Simulation summary

Within MACE-MPA-0 (machine-learned potential), Sc4GaGeC2 (P-6m2) (remark: without LO-TO splitting) is found to have a top optical phonon of 453 cm⁻¹.
Sc3Ir2Co (P-3m1) was studied in DFT (r2SCAN) (remark: without LO-TO splitting), where its top optical phonon equals 285 cm⁻¹.
YRh2As2 (P4/nmm) was studied in PET-MAD-S 1.6 (machine-learned potential) (remark: without LO-TO splitting), where its top optical phonon equals 284 cm⁻¹.
Sc4Zn (I4/mmm) was studied in DFT-PBEsol (remark: without LO-TO splitting), where its top optical phonon equals 208 cm⁻¹.
In6HgTe4 (P-1) was studied in MACE-MPA-0 (machine-learned potential) (remark: without LO-TO splitting), where its top optical phonon equals 112 cm⁻¹.
Within DFT-PBEsol, CdSn4Se5 (I4/mmm) (remark: without LO-TO splitting) is found to have a top optical phonon of 158 cm⁻¹.
Within SevenNet-l3i5 (machine-learned potential), Ti3Ta2C4 (C2/m) (remark: without LO-TO splitting) is found to have a top optical phonon of 688 cm⁻¹.
WMoGeSi3 (Cmcm) was studied in DFT-PBEsol (remark: without LO-TO splitting), where its top optical phonon equals 414 cm⁻¹.
Co5Pt6Ni (Immm) was studied in EAM (force field) (remark: without LO-TO splitting), where its top optical phonon equals 245 cm⁻¹.
KHg2AlS4 (I222) was studied in PET-OMAD-S (machine-learned potential) (remark: without LO-TO splitting), where its top optical phonon equals 425 cm⁻¹.
Ti8Ta (I4/mmm) was studied in EAM (force field) (remark: without LO-TO splitting), where its top optical phonon equals 244 cm⁻¹.
SrTiF6 (Fm-3m) was studied in PET-MAD-S 1.6 (machine-learned potential) (remark: without LO-TO splitting), where its top optical phonon equals 634 cm⁻¹.
Sr2SbSnP (P21/m) was studied in PET-OMat-S (machine-learned potential) (remark: without LO-TO splitting), where its top optical phonon equals 283 cm⁻¹.
Within DFT (r2SCAN), MnCoAlB2 (Amm2) (remark: without LO-TO splitting) is found to have a top optical phonon of 899 cm⁻¹.
Pt3In2Sb (Cmcm) was studied in PET-MAD-S 1.6 (machine-learned potential) (remark: without LO-TO splitting), where its top optical phonon equals 192 cm⁻¹.
Ti2Nb2CN3 (C2/m) was studied in DFT-PBEsol (remark: without LO-TO splitting), where its top optical phonon equals 732 cm⁻¹.